First-principles data

According to scalar-relativistic LDA, an isolated Si⁰–Si⁰ atom pair (state: lowest found, energy reference: free atoms) (remark: not checked against measurements) has a pair potential V(r) at r = 0.4 Å of 949.7 eV, a pair potential V(r) at r = 0.45 Å of 734.8 eV, a pair potential V(r) at r = 0.5 Å of 546.5 eV, a pair potential V(r) at r = 0.6 Å of 306.3 eV, a pair potential V(r) at r = 0.7 Å of 181.4 eV and a pair potential V(r) at r = 0.8 Å of 113.3 eV. According to transition-state theory with Eckart tunneling on CCSD(T)//ωB97X-D3(BJ), gas-phase HI activation by RhCl(CO)2 through oxidative addition to yield RhHClI(CO)2 (remark: the same calculation in ωB97M-V missed its lab check on rates; in ωB97M-V at 300 °C it's limited by collisions, so only an upper bound; overstated, as the saddle lies below the reactants; may be far slower at low pressure; its basis overbinds saddles with such heavy atoms, so the barrier is probably too low) has a log10 of the high-pressure-limit rate constant (cm³ molecule⁻¹ s⁻¹) at 100 °C of -9.6, a log10 of the high-pressure-limit rate constant (cm³ molecule⁻¹ s⁻¹) at 200 °C of -9.5, a log10 of the high-pressure-limit rate constant (cm³ molecule⁻¹ s⁻¹) at 300 °C of -9.5 and a log10 of the high-pressure-limit rate constant (cm³ molecule⁻¹ s⁻¹) at 400 °C of -9.6. At the dielectric-dependent range-separated hybrid r2SCAN level, W-substitutional Ag in freestanding ML 2H-WSe2 (remark: a charge is only barely stable; such values missed their lab check) shows an ε(2−/−) − E_v of 2.54 eV, an E_c − ε(2−/−) of 0.04 eV and a CTL (-1/-2) w.r.t. vacuum of -3.23 eV. At the optB88-vdW//r2SCAN+rVV10 level, the reaction Hf(NMe2)4 → C8H23HfN4* + H* (by C-H scission; Hf(NMe2)4 = tetrakis(dimethylamido)hafnium) at a full inhibitor layer of trichloro(propyl)silane (bound by Si(nPr)Cl3 → SiC3H7* + 3 Cl*; 1.3 per nm²), less one molecule per cell, on W (110), bare (A = 1.48 nm² per cell) (remark: not checked against measurements; the inhibitors move aside, over an unknown barrier) shows a TS energy relative to separated reactants of -2.94 eV, a transition-state energy relative to the adsorbed state of 0.42 eV, a shift of the transition-state energy by the inhibitor, inhibited less uninhibited surface, each at its best site of -0.01 eV and a reaction energy from the separated reactants to the adsorbed products of -3.72 eV. According to LC-ωPBE-D3(BJ)/SMD//B3LYP-D4, Si–Ge hydrolysis (cluster: SiH(GeH3)(OH)-GeH3, model for: SiGe, reagent and solvent: water) (direct mechanism in pure water, no adduct, 3 extra explicit H2O) (remark: this method missed its lab check; ωB97M-V's barriers for Ge and SiGe are far above those from measured etch rates) has a Gibbs free energy barrier at 25 °C (largest rise from the reactants or any preceding minimum) of 98.1 kJ mol⁻¹ and a lg(k/s⁻¹) per bond from Eyring theory in pure H2O at 25 °C of -4.4. According to vdW-DF2, adsorbed HCl on bare Pd(111) (coverage 0.95 per nm², reacted: split into Cl (on Pd) and H (on Pd), 1 Cl-H bond opened) has a shortest bond length between an Cl atom of the adsorbate and an Pd atom of the surface of 2.51 Å. According to optB88-vdW//rev-vdW-DF2, the surface reaction H2O2_ads → OOH_ads + H_ads on single-crystal Rh(111) (remark: the same calculation in rev-vdW-DF2 missed its lab check; only an estimate, as no saddle converged; further bonds break past the saddle) has an activation barrier relative to the adsorbed reactant of 0.48 eV and an E_a,app (from the gas-phase reactant) of -0.18 eV. At the r²SCAN level, a nickel dopant on a hafnium site in monoclinic hafnium dioxide (net spin moment: 2 μB for charge -2, 1 μB for charge -3) (remark: the carrier changes its orbital on the way; one vibration describes it poorly; the host also self-traps holes; from an extrapolated curve; such barriers missed their lab check, and real ones can be far lower) shows a Marcus-theory energy barrier to hole capture, initial charge -3 of 1.37 eV. At the r2SCAN+rVV10 on rescaled rev-vdW-DF2 geometries level, one nitrogen atom incorporated on the tungsten sublattice of tetragonal WSi2 at 5.1 Å below the silicon-terminated (112) face (N shifts off the site during geometry optimization) (remark: the same calculation in rev-vdW-DF2 missed its lab check on pure metals) shows a ΔE_sub (N from NH3(g) − 3/2 H2(g), W to W(s)) of 4.77 eV. At the B2GP-PLYP-D3(BJ)//ωB97X-D3(BJ) level, the gas-phase dissociation TiCl2(OEt) → TiCl2 + OEt (remark: not checked against measurements; a structure keeps a stray imaginary mode) shows a dissociation energy at 0 K of 4.63 eV. According to LC-ωPBE-D3(BJ)/SMD//B3LYP-D4, the cleavage of the Si–Si bond in the Si cluster model Si(SiH3)F2-SiH3 by aqueous F⁻ (explicit solvation by 3 further H2O, 1 mol dm⁻³ etchant, by an associative mechanism) (remark: this method missed its lab check; no saddle was found, so a constrained structure stands in for it) has a free energy of the Si–Si cleavage transition state TS2 at 25 °C relative to the reactants at infinite separation of 70.7 kJ mol⁻¹. According to B3LYP-D4/C-PCM, the second intermediate for Si-N bond breaking in silicon nitride wet etching (cluster model SiF3-NHSiH3, aqueous, H2O attack assisted by NH3) (3 further explicit waters, etchant at 1 mol/L, associative path; at this point: adduct) has a Si–N distance to the leaving group of 1.736 Å, a length of the new Si-O bond of 1.679 Å and an angle between the newly bound group and the leaving group at the reaction center of 125 °. According to TASK on r2SCAN geometries, In2O3 (Ia-3) with Sb on 3.12% of the In sites (9.5×10²⁰ cm⁻³) (periodic array of neutral dopants, site beside 6 O, at the undoped r2SCAN lattice, site symmetry -3, no spin-orbit coupling) (remark: not checked against measurements; another form is close in energy, and other methods may prefer it; its carriers just fill a band of the ordered array, and might be free in a random alloy) has a doping-induced shift of the lowest sublevel of the split valence band edge of -0.345 eV, a spectral weight (SW) of the lowest of the levels split from the top of the valence band of 8 %, a doping-induced shift of the second-lowest VBM-derived level of -0.038 eV and a SW of the 2nd-lowest VBM sublevel of 87 %. At the ωB97M-V/SMD//B3LYP-D4 level, the hydrolysis in liquid water of the Si–C linkage of a Si(OH)F2-CH3 cluster representing a low-dielectric-constant organosilicate (3 additional explicit water molecules, pure water, associative mechanism) (remark: this method missed its lab check) shows a Gibbs free energy barrier at 25 °C (largest rise from the reactants or any preceding minimum) of 164.6 kJ mol⁻¹ and a lg(k/s⁻¹) per bond from Eyring theory in pure H2O at 25 °C of -16.0. At the r2SCAN+rVV10 level, polar o-Hf0.5Zr0.5O2 with 6.25% of the cations replaced by Al and 1.56% of the O sites left vacant as compensation (film constrained in plane to the (001) net of the polar phase, biaxially strained by +3%, own lowest-energy orientation, alloy modeled by one Hf15Zr15Al2O63 SQS) shows an O effective coordination number of 3.1 and a mean bond distance of O to its bonded neighbours of 2.114 Å. At the PBE0-D3(BJ)/SMD//B3LYP-D4 with no outer waters level, the aqueous conversion of [Zr(C6H5O7)(OH)(H2O)4] (square antiprismatic, singlet, ligand bound by 1 alcohol O and 2 carboxyl O, protonated at carboxyl O) to [Zr(C6H6O7)(OH)2(H2O)] (octahedral, singlet, ligand bound by 1 alcohol OH and 2 carboxyl O, protonated at carboxyl O and coordinated alcohol O) (balanced by liquid water; ligand, in any protonation state: citrate) (remark: not checked against measurements) shows a standard Gibbs free energy change at 25 °C of -17.0 kJ mol⁻¹. At the HSE level, a Si dangling bond (backed by two Si and one O) with B in place of the Si near the interface of Al2O3 on Si(001) (0.6 Å into the Si from interface 2, the lower (001) face of Si against Al2O3) (remark: one site in one model; not checked against measurements) shows a passivation reaction energy (negative if exothermic) exchanging atoms with α-rhombohedral B and Si (Fermi level at mid-gap of Si) of -0.23 eV. At the HSE06-D3(BJ)//r2SCAN+rVV10 level, the reaction O-H* + butanal → O-(butanal·H)* on amorphous TiO2 with 4.1 OH per nm² (1.46 nm² cell) (remark: not checked against measurements; one patch of a glass that a learned potential made) shows a reaction energy from the separated reactants to the adsorbed products of -1.07 eV. According to optB88-vdW//rev-vdW-DF2, MoOI3 on Si/Mo(110) at an Si precoverage of 14.3 atoms/nm² (in-plane cell area 1.12 nm²) (remark: the same calculation in rev-vdW-DF2 missed its lab check on clean surfaces; an adsorbed state may be short-lived) has an adsorption energy difference from the bare surface (positive if weaker) of 3.70 eV. According to r²SCAN, interstitial Al in Al5Mo (R-3c) (remark: not checked against measurements) has an effective E_f of the defect in stoichiometric material at 300 °C of 4.65 eV. According to r2SCAN+rVV10, a Ge2Si≡Si• center near the interface of HfO2/SiO2 with Si0.75Ge0.25(001) coherently strained to Si (0.6 Å into the Si0.75Ge0.25 from interface 4, the lower (001) face of Si0.75Ge0.25 against SiO2, total charge 0, reaction: Si-H + H′2 → Si-H′ + HH′) (remark: one path at one site in one model; the same calculation in HSE06 missed its lab check) has an energy of the initial state with respect to a lone neutral passivated site and a free H2 molecule of 0.21 eV, an energy of the transition state with respect to a lone neutral passivated site and a free H2 molecule of 2.92 eV and a final-state energy relative to the isolated neutral passivated site and gas-phase H2 of 0.21 eV. According to transition-state theory on HSE06-D3(BJ)//r2SCAN+rVV10, MoCl5 adsorbed on α-cristobalite SiO2(101) surface with 4.9 Si-H groups per nm² (A = 1.63 nm² per cell) (remark: not checked against measurements) has a log10(k_des/s⁻¹) for molecular desorption at 150 °C of 10.5, a log10(k_des/s⁻¹) for molecular desorption at 250 °C of 11.7, a log10(k_des/s⁻¹) for molecular desorption at 350 °C of 12.5 and a log10(k_des/s⁻¹) for molecular desorption at 450 °C of 13.0. At the HSE level, polar orthorhombic (Pca21) ZrO2 with Ge on 3.12% of the cation sites and uncompensated vacancies on 3.12% of the O sites (stress-free, one quasi-random Zr31GeO62 cell) (remark: not checked against measurements) shows an ε_r^S (static, mean) of 25.2, a mean optical dielectric constant of 4.90, an ε_a at fixed strain (static, long axis) of 20.8, a static relative permittivity ε_r along the b axis at constant strain of 27.4 and a static dielectric constant along the polar c axis at fixed strain of 27.4. At the optB88-vdW//rev-vdW-DF2 level, Al(N(CH3)2)Br2* → AlBr2* + N(CH3)2* on the Al-terminated Al3Ti(110) surface (remark: the same calculation in rev-vdW-DF2 missed its lab check) shows an activation barrier relative to the adsorbed reactant of 0.90 eV and an E_a,app (from the gas-phase reactant) of -1.67 eV.